Computed values

With PBEsol, we obtain for a (0001) film of Cr-Pd-Cu compound CrPd3Cu3 (about 11 Å thick (on the ordered crystal's own axes), with Ti for the outermost Cr) a WF of 4.88 eV. With r²SCAN, we obtain for Zn substituting for Al (5-fold site) in LaPdAgAl2 (space group Cmme) (1 in 12) a lattice constant a of 6.276 angstrom, a cell parameter along the b axis of 6.290 angstrom, a unit-cell parameter c of 10.42 angstrom, a ⟨d_NN⟩ (dopant site, 5-fold coordination) of 2.571 angstrom and a ΔV/V (per-atom volumes) of -0.179 %. Calculations on Ta5WCo4 (space group P4/mmm) with r²SCAN yield a DOS within ~0.4 eV of E_F of 1.093 states/eV per atom. With r2SCAN+SOC, we obtain for Pb on the Ga site in La-Pd-Ga compound LaPd4Ga (space group Cmmm) (1 in 6) (remark: doubtful: it includes the strain energy of another functional's geometry) a ΔE_sub of 1.29 eV. Calculations on the Mg-Ag-Bi compound MgAgBi (space group F-43m) with PET-OMat-S (machine-learned potential) yield a mean atomic volume of 25.5 Å³ per atom. With r²SCAN, we obtain for the (11-20) surface of V4ZnC2S (space group P-6m2) (4.5 Å film) a DOS within ~0.2 eV of E_F of 0.553 states/eV per atom. With WC, we obtain for Hf on the Y site (site 1 of 2) in yttrium silicide YSi3 (space group I4/mmm) (12.5% Hf) a DOS within ~0.4 eV of E_F of 0.380 states/eV per atom. With r2SCAN+D3(BJ), we obtain for Ge on the N site in AgCNS (space group Pnnm) (1 in 8) a cell spin magnetic moment of 1 Bohr magnetons and a maximum spin magnetic moment on a single atom of 0.167 Bohr magnetons. With r²SCAN, we obtain for Ir substituting for Ti in AlB2-type TiB2 (space group P6/mmm) (1 in 8) a lattice constant a of 3.032 angstrom, a unit-cell parameter c of 3.219 angstrom, a ⟨d_NN⟩ (dopant site, 12-fold coordination) of 2.409 angstrom and a ΔV/V (per-atom volumes) of 0.351 %. With r²SCAN, we obtain for a neutral Cu vacancy (site 2 of 2) in Pt-Cu-Al compound PtCuAl (space group P-3m1) (36-atom cell) a DOS within ~0.4 eV of E_F of 0.321 states/eV per atom. With LDA, we obtain for a neutral As vacancy (site 3 of 3) in ordered Ga0.75Al0.25As0.375Sb0.625 (space group Pm) (32-atom cell, from the pure elements) (remark: doubtful: it includes the strain energy of another functional's geometry) a formation enthalpy of 3.58 eV. Calculations on a neutral S vacancy (site 5 of 5) in Mg2Zn4S5Se (space group Cm) (36-atom cell, from the pure elements) with LDA (remark: doubtful: it includes the strain energy of another functional's geometry) yield a formation enthalpy of 4.32 eV. Calculations on the (010) surface of lithium aluminum gallium oxide Li3AlGa2O6 (space group Cm) (4.6 Å film) with LDA yield a conduction band minimum below the vacuum level of 4.15 eV. With r2SCAN+D3(BJ), we obtain for the (010) surface of Ru-Pt-Al compound Ru2PtAl3 (space group Cmmm) (12.6 Å film) a computed energy band gap of 0.00 eV. Calculations on vanadium on the Si site in iron silicide FeSi2 (space group P4/mmm) (1 in 16) with r²SCAN yield a ΔE_sub of 0.96 eV. Calculations on Au on the As site in Cu3AsS4 (space group I-42m) (1 in 4) with r²SCAN yield a lattice constant a of 5.270 angstrom, a unit-cell parameter c of 10.50 angstrom, a ⟨d_NN⟩ (dopant site, 4-fold coordination) of 2.389 angstrom and a ΔV/V (per-atom volumes) of 0.616 %.